Calculations on a carbon vacancy next to a boron atom occupying a carbon lattice site (VC–BC) in 3C-SiC (F-43m) (3C polytype, charge 0, spin 1/2, about Cs symmetry, nucleus: C with 4 Si at 1.86 to 1.90 Å, 4.83 Å from the atom with the most spin, mean of 2 alike) with r²SCAN on HSE06 geometries yield a Voronoi atomic spin population ρ of 0.034 electrons.
With PBEsol on HSE06 geometries, we obtain for F on O's site next to Y on Hf's site in HfO2 (Pca21) (charge +1, spin 1/2, on the O site with 3 Hf at a mean 2.10 Å, about C1 symmetry, nucleus: O with 2 Hf at 2.12 to 2.17 Å, 1 Y at 2.36 Å and 1 O at 2.39 Å, with the most spin) (remark: the electron may be partly the host's own) a Fermi contact hyperfine coupling a_iso of ¹⁷O of -23.9 MHz, a ¹⁷O dipolar hyperfine coupling T (A∥ = a_iso + 2T) of -70.2 MHz, an e²qQ/h for ¹⁷O of -6.96 MHz and a Voronoi atomic spin population ρ of 0.464 electrons.
With DFT (PBEsol), we obtain for the band of the bend of OH bonded to Si (mixed with the motion of the slab's own bonds; the lower in wavenumber of 2 such; one mode per cell) at the reacting site after the step Mo(CO)6 → Mo(CO)5* + CO on α-cristobalite SiO2(101) with 4.9 single silanols per nm² (1.6 nm² cell) (remark: such values missed their lab check in r2SCAN+rVV10; the product may have lower forms; less sure, as it couples to atoms that were held) a band position (harmonic approximation) of 811 1/cm.
With r²SCAN on HSE06 geometries, we obtain for a manganese atom occupying a magnesium lattice site (MnMg) in MgO (charge 0, spin 5/2, about Oh symmetry) a net spin magnetization summed over all Mg sites of 0.03 electrons, a net spin magnetization summed over all Mn sites of 4.54 electrons and a net spin magnetization summed over all O sites of 0.43 electrons.
Calculations on gaseous LaCl2(OtBu)⁻ (doublet, anion of: (tert-butoxo)dichlorolanthanum) with ωB97X-D3(BJ) yield an E_ZPE of 3.448 eV.
Calculations on a Ga atom (bonded to 4 O; 3.61 Å from the defect) at an O vacancy (charge +2; the missing O was bonded to 1 In and 2 Ga; nearest metals Ga at 2.1 Å, Ga at 2.4 Å, In at 2.5 Å, Ga at 3.6 Å and Ga at 3.6 Å) in a-In-Ga-O (cation ratio In:Ga = 1:5) with r2SCAN meta-GGA (remark: not checked against measurements; a learned potential made the glass; includes a lasting rearrangement of the glass; without the cell's charged background, about 0.2 eV higher per unit of positive charge; with the core hole its sign may differ) yield an initial-state Ga 1s binding energy relative to the average for gallium in the defect-free film of -0.09 eV and an initial-state chemical shift of the Ga 1s XPS binding energy from the same atom's defect-free value of 0.08 eV.
Calculations on SiH3SiH2 adsorbed on Si-terminated IrSi(011) (axes b < a < c) precovered with 4.4 PF3 per nm² (1.57 nm² cell) with optB88-vdW//rev-vdW-DF2 (remark: the same calculation in rev-vdW-DF2 missed its lab check on clean surfaces; the surface itself rearranges; a bond is so stretched that an adsorbate may be little more than its pieces) yield a ΔEf [SiH4(g)/H2(g) reference] of -0.35 eV.
With HSE06 hybrid DFT, we obtain for a sulfur atom occupying an oxygen lattice site (SO) in monoclinic Ga2O3 (on the O site with 3 Ga neighbours at a mean 1.91 Å, net spin 1 μB at charge +1 and 0 μB at charge 0) (remark: one charge is never the lowest (negative U)) an ε(+/0) − Ev of 1.05 eV and an Ec − ε(+/0) of 3.16 eV.
Calculations on an O atom (neighbours Ga at 1.83 Å (which has 4 O), Ga at 1.84 Å (4 O), Zn at 2.02 Å (4 O)) in a-Ga-Zn-O (cation ratio Ga:Zn = 2:1) (defect-free, quenched sample 7, 1 eV broadening, energy scale calibrated to ZnO's measured peak) with r²SCAN with a full core hole (remark: such values missed their lab check; a learned potential made the glass) yield an O K-edge absorption onset at a cross section of 0.25 Mb of 532.75 eV, an E_centroid (O K-edge XAS, 528–548 eV) of 538.63 eV and a photon energy hν of the single maximum in the O K-edge photoabsorption cross-section of 535.8 eV.
Calculations on the gas-phase protolysis WH2Cp2 + CH3C(O)OH → WH(CH3C(O)O)Cp2 + H2 with PW6B95-D3(BJ)//ωB97X-D3(BJ) (remark: the same calculation in ωB97M-V missed its lab check on transition metals' reaction enthalpies) yield a ΔH_rxn at 298 K of -18.4 kJ/mol.
With HSE06+D3(BJ), we obtain for a near-interface V_S–F complex for h-BN on single-layer MoS2 (1.5 Å into the monolayer MoS2 from interface 1) (remark: one site in one model) a spin-only total magnetic moment of the supercell, charge state +1 of 0.00 Bohr magnetons, a nearest-neighbour distance of the F atom (F–Mo), q = +1 of 2.200 angstrom and a q_IAO(F), charge state +1 of -0.49 e.
With RPBE//rev-vdW-DF2, we obtain for the reaction Ni(EtCp)2(g) + Al(CH3)3(g) + 1/2 H2(g) → NiAl(s) + 2 cyclo[C(CHCH3)CHCHCHCH](g) + 3 CH4(g) (remark: this method missed its lab check, putting depositions too far uphill) an electronic contribution to the reaction energy of -2.32 eV, a thermodynamic driving force as ΔG of reaction at 200 °C, each gas at 1 bar of -3.76 eV, a thermodynamic driving force as ΔG of reaction at 300 °C, each gas at 1 bar of -4.05 eV and a thermodynamic driving force as ΔG of reaction at 400 °C, each gas at 1 bar of -4.33 eV.
Calculations on the dissociation step Ru(CH2CHCHCH2)(CO)3(ad) → Ru(CO)3(ad) + CH2CHCHCH2(ad) on Ru(0001) precovered with 1.9 × 10¹⁴ CH2CHCHCH2/cm² (1.59 nm² cell) with rev-vdW-DF2 (remark: this method missed its lab check on clean surfaces' barriers) yield an Ea,app (from the gas-phase reactant) of -2.99 eV and a transition-state destabilisation relative to the clean surface, both energies referenced to the gas (positive = less stable) of 0.92 eV.
Calculations on the gas-phase ion-pair formation e⁻ + NbF5(NCMe) → NbF5⁻ + MeCN⁺ + e⁻ (NCMe: acetonitrile) with B2GP-PLYP-D3(BJ)//ωB97X-D3(BJ) (remark: not checked against measurements) yield a thermodynamic threshold energy at 0 K of 11.12 eV.
With r²SCAN+rVV10//rev-vdW-DF2, we obtain for the reaction Mo(CH2CHCH2)Cp(CO)2* → MoCp(CO)2* + CH2CHCH2* on Mo(321) precovered with 6.6 CO per nm² (1.67 nm² cell) (remark: the same calculation in rev-vdW-DF2 missed its lab check on clean surfaces' barriers; the barrier may be far too high, as the path may not begin at the reactant's lowest pose; any barrier to entering the layer is left out; the saddle is mainly another motion than the bond's breaking) an Ea,app (from the gas-phase reactant) of -3.30 eV.
Calculations on Rh on Hf's site in HfZrO4 (Pc) (polar orthorhombic phase, Hf and Zr in alternate (001) planes, charge -2, spin 1/2, about C1 symmetry, nucleus: Zr with 7 O at 1.96 to 2.29 Å, 3.49 Å from the atom with the most spin) with PBEsol on HSE06 geometries (remark: hardly checked against measurements for such a metal; the isotropic part is numerically unsure by about 3 MHz; the isotropic part lacks core polarization) yield a ⁹¹Zr isotropic hyperfine coupling constant of 1.66 MHz.
Calculations on the reaction AlH3(N(CH3)3)* → AlH3* + N(CH3)3* on Al/Sc-terminated Al3Sc(111) precovered with 2.5 acac per nm² (2.03 nm² cell, acac: acetylacetonate) with harmonic transition-state theory on RPBE//rev-vdW-DF2 (remark: it may split as it lands; the barrier may be too high, as the path starts above the reactants' lowest state; may be too fast, as any rise to the separated fragments isn't counted; the reactant is unbound in this method, so this means little) yield a log10(kf/s⁻¹) at 200 °C of 7.7, a log10(kf/s⁻¹) at 300 °C of 8.6 and a log10(kf/s⁻¹) at 400 °C of 9.3.
With LAK on r²SCAN geometries, we obtain for a Zn atom (bonded to 4 O; to 5 O without the defect; 3.72 Å from the defect) at an O vacancy holding two H (charge 0; as two H on metals; the missing O was bonded to 4 Zn; nearest metals Zn at 1.9 Å, Zn at 1.9 Å, Zn at 1.9 Å, Zn at 2.2 Å and Ga at 3.5 Å) in amorphous multicomponent oxide with In, Ga and Zn cations in a mole ratio of 5:1:6 (remark: such values missed their lab check; a learned potential made the glass) a C_Q(⁶⁷Zn) of -15.0 MHz.
Calculations on a Ge dangling bond backed by two Si and one Ge near the interface of SiO2 on relaxed Si0.5Ge0.5(001) (0.5 Å into the Si0.5Ge0.5 from interface 2, total charge 0, reaction: Ge-H → bare Ge + H in a nearby bond) with HISS (remark: one path at one site in one model; more than one step, with one saddle converged; the same calculation in HSE06 missed its lab check) yield an ETS − EIS of 2.53 eV.
With HSE06 hybrid DFT, we obtain for an interstitial hydrogen atom next to a zinc atom occupying an aluminum lattice site (H_{i}–Zn_{Al}) in AlN (net spin 1 μB at charge -1 and 0 μB at charge -2) (remark: one charge is never the lowest (negative U); the pair isn't bound at some charges; such energies were too low in their lab check) a classical (Franck-Condon) emission energy for radiative electron capture at charge -1 of 1.19 eV, a vertical excitation energy from the defect level to the CBM, initial charge state -2 of 3.96 eV, a vertical emission energy for radiative capture of a hole by the defect in charge state -2 of 1.64 eV and an optical ionization energy (vertical) for hole detrapping from charge -1 of 4.41 eV.
Calculations on the reaction Rh(CH2CHCHCH2)(Cp)* → Rh(cyclo[CCHCHCHCH])(CH2CHCHCH2)* + H* on Rh(211) precovered with 7.3 CO per nm² (1.78 nm² cell) with RPBE//rev-vdW-DF2 (remark: it binds differently on the clean surface) yield a transition-state destabilisation relative to the clean surface, both energies referenced to the gas (positive = less stable) of 2.24 eV.
With r2SCAN meta-GGA, we obtain for an extra Ru atom in amorphous TeO2 (charge -1, mean over cells' lowest sites) (remark: this method missed its lab check; a learned potential made the glass) a nearest-neighbor distance of Ru of 2.00 angstrom.
Calculations on the 48 In atoms in amorphous In-Zn oxide (In:Zn = 2:1) (defect-free, quenched sample 4) with r2SCAN meta-GGA (remark: such values missed their lab check, which had only other elements; a learned potential made the glass) yield a mean abs(C_Q) of In-115 over all sites of 202 MHz, an average magnitude of C_Q(¹¹⁵In) for the 25 In atoms bonded to 5 O of 224 MHz and an average magnitude of C_Q(¹¹⁵In) for the 20 In atoms bonded to 6 O of 174 MHz.
Calculations on an interstitial fluorine atom (F_{i}) in ζ-Nb2O5 (with the pure elements as reservoirs) with HSE06 hybrid DFT (remark: a lower state may be missing; the guest may have taken a host atom's site; not checked against measurements) yield an energy of defect formation with the Fermi level at the gap centre of 0.02 eV, a most stable charge state with the Fermi level at midgap of 1 e, a formation energy at the VBM for charge state +4 of -6.51 eV, a formation energy at the VBM for charge state +2 of -4.03 eV and a formation energy at the VBM for charge state +1 of -2.02 eV.
With PBEsol on r²SCAN geometries, we obtain for substitutional Hf on the Nb site in amorphous Ni60Nb40 (mean over sites) (remark: the same calculation in r2SCAN missed its lab check; a learned potential made the glass; only 2 sites gave a value; sites were chosen for an easy hop of the host's atom) an excess activation energy of vacancy-mediated hopping over Nb's own (hop barrier difference less vacancy binding) of -0.46 eV.
Calculations on a loss peak (mostly the O-H stretch of OH bonded to Ge) in the infrared difference spectrum (after less before, reacting groups only, field normal to the surface, 20 cm-1 line width) of the step O-H* + MoO2Cl2 → O-MoO2Cl* + HCl on Ge(100)-(2×1) with coadsorbed OH and H (one pair per dimer, all OH along one edge of the dimer row) (1.3 nm² cell) with r²SCAN+rVV10 (remark: not checked against measurements; the product may have lower forms) yield an integrated IR intensity of a single line as high as the loss peak, per cell of 16 km/mol.
With RPBE on rescaled r²SCAN geometries, we obtain for a freestanding nanowire (growth direction [100], diameter 0.64 nm) of PdSi (Pnma) (12 atoms per repeat, as Pd6Si6, 300 K, current along the wire) (remark: not checked against measurements) a ballistic conductance for a Fermi level shift of -0.2 eV of 1.72 G₀, a ballistic conductance for a Fermi level shift of -0.1 eV of 2.46 G₀, a ballistic conductance for a Fermi level shift of +0.1 eV of 1.05 G₀ and a ballistic conductance for a Fermi level shift of +0.2 eV of 1.00 G₀.
With HSE06 hybrid DFT, we obtain for an interstitial manganese atom next to a boron substitutional (Mn_{i}–B_{Si}) in Si (net spin 5 μB at charge +1 and 4 μB at charge 0) (remark: such energies were too low in their lab check) a classical (Franck-Condon) emission energy for radiative electron capture at charge +1 of 0.29 eV, a vertical excitation energy from the defect level to the CBM, initial charge state 0 of 0.45 eV, a vertical emission energy for radiative capture of a hole by the defect in charge state 0 of 0.69 eV and an optical ionization energy (vertical) for hole detrapping from charge +1 of 0.85 eV.
Calculations on Cl on O's site next to Sc on Zr's site in monoclinic ZrO2 (P21/c) (in its lowest form at each charge) with HSE06 hybrid DFT (remark: the supercell may bias an open shell's anisotropy; unreliable, as a carrier is only weakly bound; not checked against measurements) yield a defect level E(0/-1) − Ev, hydrostatic strain with ΔV/V₀ = -1.5% of 5.062 eV, a defect level E(0/-1) − Ev, hydrostatic strain with ΔV/V₀ = +1.5% of 5.011 eV, a CTL (0/-1) referenced to the valence band edge, +2% in-plane biaxial strain on (001) of 4.959 eV, an ε(0/-1) − E_VBM under [100] uniaxial stress at -1% strain of 5.068 eV and an ε(0/-1) − E_VBM under [100] uniaxial stress at +1% strain of 4.981 eV.
With r²SCAN on HSE06 geometries, we obtain for a fluorine atom occupying an oxygen lattice site next to a chlorine atom occupying an oxygen lattice site (FO–ClO) in α-Al2O3 (R-3c) (charge +1, spin 1/2, about C1 symmetry, nucleus: O with 4 Al at 1.85 to 1.98 Å, 1.85 Å from the atom with the most spin) (remark: this charge is never the stable one; in a test radical the isotropic part was over 25% off the all-electron value) a Fermi contact hyperfine coupling a_iso of ¹⁷O of -54.9 MHz and a ¹⁷O dipolar hyperfine coupling T (A∥ = a_iso + 2T) of -3.59 MHz.
With HSE06 at r²SCAN's lattice, we obtain for a tin atom occupying a zinc lattice site next to a silicon atom occupying a zinc lattice site (SnZn–SiZn) in ZnO (charge +2, Cs symmetry, local vibrational mode: the 2nd highest of 6) (remark: its lab check passed, but had no case like this) a harmonic wavenumber ν̃ of 865 1/cm.
With r²SCAN+rVV10//rev-vdW-DF2, we obtain for Al(CH3)2BrCl* → Al(CH3)2Br* + Cl* on D0₂₃-ZrAl3(110), Al-terminated (remark: the same calculation in rev-vdW-DF2 missed its lab check) an activation barrier relative to the adsorbed reactant of 0.54 eV.